Mg$_{8}$Cu$_{2}$AlZn (space group P422, tetragonal), +0.5% uniaxial strain parallel to [001] by r2SCAN+D3(BJ) → density of states within about 0.4 eV of the Fermi level 0.334 states/eV per atom
Ga5NAs4 (space group Imm2) by TM (remark: doubtful: it includes the strain energy of another functional's geometry) → formation energy -0.23 eV per atom